MgCd6Se6Te (space group R3m), neutral Te interstitial, 42-atom cell, from the pure elements | GGA-PBEsol | defect formation enthalpy ΔH_f 1.66 eV